DFT results

PdNiP (P-62m, hexagonal) (cell and coordinates from the r²SCAN meta-GGA) was studied in HSE06 + Boltzmann transport with a constant mean free path (remark: the same calculation in r2SCAN missed its lab check), where its apparent carrier density from the size of the mean Hall coefficient at 295 K equals 9.75 ×10²² cm⁻³ and its Hall mobility at 295 K per nm of mean free path equals 0.444 cm²/(V s). Within LAK + Boltzmann transport with a constant mean free path, CsCl-type LiHg (Pm-3m) (r2SCAN structure) (remark: the same calculation in r2SCAN missed its lab check) is found to have an apparent carrier density from the size of the mean Hall coefficient at 295 K of 8.98 ×10²² cm⁻³ and a Hall mobility at 295 K per nm of mean free path of 0.758 cm²/(V s). Lu7Te (Cmcm, orthorhombic) (relaxed using the r2SCAN functional, a the shortest axis and c the longest) was studied in r2SCAN + Boltzmann transport with a constant mean free path (remark: this method missed its lab check; a lower, magnetic state may exist; so anisotropic that a polycrystal's value can lie far from the mean), where its apparent carrier density from the size of the mean Hall coefficient at 295 K equals 0.703 ×10²² cm⁻³ and its Hall mobility at 295 K per nm of mean free path equals 3.20 cm²/(V s). Within r2SCAN + Boltzmann transport with a constant mean free path, In3Rh2Ti3 (P-62m, hexagonal) (cell and coordinates from the r²SCAN meta-GGA) (remark: this method missed its lab check; so anisotropic that a polycrystal's value can lie far from the mean) is found to have an apparent carrier density from the size of the mean Hall coefficient at 295 K of 0.634 ×10²² cm⁻³ and a Hall mobility at 295 K per nm of mean free path of 3.55 cm²/(V s). full-Heusler GaNbNi2 (cell and coordinates from the r²SCAN meta-GGA) was studied in PBEsol + Boltzmann transport with a constant mean free path (remark: the same calculation in r2SCAN missed its lab check; the lattice has imaginary phonons at 295 K in one or more functionals), where its apparent carrier density from the size of the mean Hall coefficient at 295 K equals 2.07 ×10²² cm⁻³ and its Hall mobility at 295 K per nm of mean free path equals 2.39 cm²/(V s). Within HSE06 + Boltzmann transport with a constant mean free path, Zn2Sc (P6_3/mmc, hexagonal) (cell and coordinates from the r²SCAN meta-GGA) (remark: the same calculation in r2SCAN missed its lab check) is found to have an apparent carrier density from the size of the mean Hall coefficient at 295 K of 4.00 ×10²² cm⁻³ and a Hall mobility at 295 K per nm of mean free path of 0.936 cm²/(V s). Within PBEsol + Boltzmann transport with a constant mean free path, HfRe2 (P63/mmc) (r2SCAN structure) (remark: the same calculation in r2SCAN missed its lab check) is found to have an apparent carrier density from the size of the mean Hall coefficient at 295 K of 7.65 ×10²² cm⁻³ and a Hall mobility at 295 K per nm of mean free path of 0.678 cm²/(V s). ZrRuSi (P-62m) (r2SCAN structure) was studied in r2SCAN with spin–orbit coupling + Boltzmann transport with a constant mean free path (remark: the same calculation in r2SCAN missed its lab check; so anisotropic that a polycrystal's value can lie far from the mean), where its apparent carrier density from the size of the mean Hall coefficient at 295 K equals 1.96 ×10²² cm⁻³ and its Hall mobility at 295 K per nm of mean free path equals 2.09 cm²/(V s). δ-tantalum mononitride (Fm-3m, cubic) (cell and coordinates from the r²SCAN meta-GGA) was studied in PBEsol + Boltzmann transport with a constant mean free path (remark: the same calculation in r2SCAN missed its lab check; the lattice has imaginary phonons at 295 K in one or more functionals), where its apparent carrier density from the size of the mean Hall coefficient at 295 K equals 13.6 ×10²² cm⁻³ and its Hall mobility at 295 K per nm of mean free path equals 0.994 cm²/(V s). Within r2SCAN + Boltzmann transport with a constant mean free path, LaMo6S8 (R-3) (r2SCAN structure) (remark: this method missed its lab check; so anisotropic that a polycrystal's value can lie far from the mean) is found to have an apparent carrier density from the size of the mean Hall coefficient at 295 K of 0.407 ×10²² cm⁻³ and a Hall mobility at 295 K per nm of mean free path of 3.12 cm²/(V s). Within PBEsol + Boltzmann transport with a constant mean free path, L12 zirconium trialuminide (Pm-3m, cubic) (cell and coordinates from the r²SCAN meta-GGA) (remark: the same calculation in r2SCAN missed its lab check) is found to have an apparent carrier density from the size of the mean Hall coefficient at 295 K of 2.58 ×10²² cm⁻³ and a Hall mobility at 295 K per nm of mean free path of 2.53 cm²/(V s). Within PBEsol + Boltzmann transport with a constant mean free path, Au3Ca5 (I4/mcm, tetragonal) (cell and coordinates from the r²SCAN meta-GGA) (remark: the same calculation in r2SCAN missed its lab check) is found to have an apparent carrier density from the size of the mean Hall coefficient at 295 K of 0.962 ×10²² cm⁻³ and a Hall mobility at 295 K per nm of mean free path of 2.71 cm²/(V s). Within r2SCAN + Boltzmann transport with a constant mean free path, beta-Ni3Sb (Fm-3m, cubic) (cell and coordinates from the r²SCAN meta-GGA) (remark: this method missed its lab check; the lattice has imaginary phonons at 295 K in one or more functionals; the bands' parts of the mean Hall coefficient nearly cancel, so unequal scattering could change even its sign) is found to have an apparent carrier density from the size of the mean Hall coefficient at 295 K of 46.0 ×10²² cm⁻³ and a Hall mobility at 295 K per nm of mean free path of 0.200 cm²/(V s). Within r2SCAN with spin–orbit coupling + Boltzmann transport with a constant mean free path, Zr2Au2In (P4/mbm) (r2SCAN structure) (remark: the same calculation in r2SCAN missed its lab check; so anisotropic that a polycrystal's value can lie far from the mean) is found to have an apparent carrier density from the size of the mean Hall coefficient at 295 K of 5.54 ×10²² cm⁻³ and a Hall mobility at 295 K per nm of mean free path of 0.550 cm²/(V s). Within LAK + Boltzmann transport with a constant mean free path, Pt3Hf2 (I4/mmm, tetragonal) (cell and coordinates from the r²SCAN meta-GGA) (remark: the same calculation in r2SCAN missed its lab check; the lattice has imaginary phonons at 295 K in one or more functionals) is found to have an apparent carrier density from the size of the mean Hall coefficient at 295 K of 6.70 ×10²² cm⁻³ and a Hall mobility at 295 K per nm of mean free path of 0.699 cm²/(V s). Within r2SCAN + Boltzmann transport with a constant mean free path, indium monotelluride (InTe) (Fm-3m, cubic) (cell and coordinates from the r²SCAN meta-GGA) (remark: this method missed its lab check; without dispersion, so weakly bound layers or chains may lie too far apart) is found to have an apparent carrier density from the size of the mean Hall coefficient at 295 K of 1.71 ×10²² cm⁻³ and a Hall mobility at 295 K per nm of mean free path of 3.01 cm²/(V s).